Calculated properties

1. polar o-phase (Pca21) ZrO2 (111) film with 5 layers of metal ions and vacuum on both sides, c as the polar axis, 2 surface oxygen exchanged one-for-one for NH on each side per 46 Å² cell: r²SCAN+rVV10 (remark: not checked against measurements) interlayer separation Δz between cation planes 1 and 2 (plane 1 at the positive polar surface) 2.972 Å, interlayer separation Δz between cation planes 2 and 3 (plane 1 at the positive polar surface) 2.986 Å, interlayer separation Δz between cation planes 3 and 4 (plane 1 at the positive polar surface) 2.988 Å, interlayer separation Δz between cation planes 4 and 5 (plane 1 at the positive polar surface) 2.911 Å
2. monoclinic hafnium oxide (P21/c, #14), pair made of the H interstitial and a substitutional Ca impurity at the Hf site, charge state -1, C1 symmetry: RPBE at r²SCAN's lattice bond length r(H–O) in the defect centre 1.007 Å, H···O distance from the defect H atom to the nearest acceptor it points toward 1.67 Å
3. Si–O bond cleavage in SiF3-OSi(OH)F2 (a cluster model of SiO2) by OH⁻ in aqueous solution, explicit solvation by 3 further H2O, 1 mol dm⁻³ etchant, by an associative mechanism: ωB97M-V/SMD//B3LYP-D4 (remark: this method missed its lab check; no saddle was found, so a constrained structure stands in for it) electronic energy of the first saddle point (Si–O bond formation) measured from the separated reactants -119.1 kJ mol⁻¹
4. amorphous SiO2 with 4.1 OH per 100 Å² of surface, tetrakis(tert-butoxo)hafnium adsorbed on a full inhibitor layer of (dimethylamino)trimethylsilane (bound by SiMe3(NMe2) + H* → SiC3H9* + C2H7N; 2.8 per nm²), less one molecule per cell,, A = 1.45 nm², P = 10 Pa: transition-state theory on ωB97M-V//r²SCAN+rVV10 (remark: not checked against measurements; one patch of a glass that a learned potential made; the slab has a lower form; with estimated vibrations) log10(θ) at adsorption-desorption equilibrium for the intact molecule, 250 °C, reactions ignored -6.9
5. thermal ALD of NiSi2 on Si-terminated NiSi2(111) from NiCp(NO), then SiH3CH3, doses: 10 Pa for 2 s then 100 Pa for 10 s, with 5 s purges: a mean-field microkinetic model on rev-vdW-DF2 (worse than guessing on published processes) (remark: this model missed its lab check; growth from the precursor alone may be false; the model has no sink for the precursor's carbon, so any that stays limits growth; saturation is unsure, as dense layers rebuild the surface; no growth of NiSi2, with solid SiO2 favoured; that may be false, as this functional puts deposition too far uphill) net Ni GPC at 400 °C 0.00 atoms/nm², net Si GPC at 400 °C 0.00 atoms/nm²
6. gaseous InCl2(NC4H8), name: dichloro(pyrrolidino)indium: ωB97M-V//ωB97X-D3(BJ) (remark: the ion is at best metastable) change in cation energy upon geometry optimization from the neutral structure -0.72 eV
7. the reaction CH3C(CH)OH* → CH3C(CH)O* + H* on Ir(111): RPBE//rev-vdW-DF2 (remark: not checked against measurements) energy of reaction with all species adsorbed separately -0.68 eV
8. free-standing (01-11) film of 6 cation layers cut from hexagonal (P-3m1) La2O3, indexed on a 3.9 × 3.9 × 6.1 Å cell, 2×1 cell, with 3 × (O replaced by NH) on each face per 55 Å² cell: PBEsol on r²SCAN+rVV10 geometries (remark: not checked against measurements) surface energy (mean of both faces, relative to the crystal and free NH3 and H2O at 0 K) 2.01 J/m^2, energy relative to the bulk hexagonal (P-3m1) phase and free NH3 and H2O at 0 K 571.3 meV per cation, ΔE_rxn of the bare slab with NH3, evolving H2O, per O exchanged for NH (negative if exothermic) 1.465 eV
9. OH-functionalized silicon (111) with a single Si-OH bond at each outermost atom, etch step (*Si)3Si(OH) + HCl(g) → (*Si)3SiCl + H2O(g) (HCl replacing OH), simulation cell of 1.15 nm²: RPBE//r²SCAN+rVV10 (remark: not checked against measurements) energy of the separated products relative to the separated reactants -0.13 eV, E(adsorbed products) − E(separated reactants) 0.21 eV, desorption energy E_des of the volatile product -0.34 eV
10. gas-phase reaction AlMe2(SiMe3) → AlMe2 + SiMe3: CCSD(T)//PBE0-D3(BJ) (remark: not checked against measurements) bond dissociation enthalpy (BDE) at 298 K 287.7 kJ mol⁻¹
11. the second intermediate in the aqueous cleavage of the In-O bond of In(OH)2(H2O)-OZn(OH)(H2O)2 (a cluster model of an oxide of In, Ga, Zn or Sn, such as IGZO or ITO) by oxalic acid, 3 further explicit waters, etchant at 1 mol/L, a path on which the metal first binds the new group; at this point: with the bond whole and a new group other than water on the metal: B3LYP-D4/C-PCM In–O(leaving group) distance 2.173 Å
12. ThSi2-type LaSi2(100) with a flat, clean surface, primitive surface cell: r²SCAN + Boltzmann transport (remark: this method missed its lab check on pure metals; a lower electronic state was found but not used) diffuse scattering fraction 1 - p (0 for specular scattering) 0.468, dρ/d(1/t) per surface in the thick-film limit, averaged over transport directions 12.87 μΩ cm nm, Δρ·d per surface, thick-film limit, I ∥ [010] 8.81 μΩ cm nm, Δρ·d per surface, thick-film limit, I ∥ [001] 16.95 μΩ cm nm, 1 - p, unrelaxed (0 for a specular surface) 0.521, slope of film resistivity versus inverse thickness per surface, thick-film limit, if surface scattering were fully diffuse 27.47 μΩ cm nm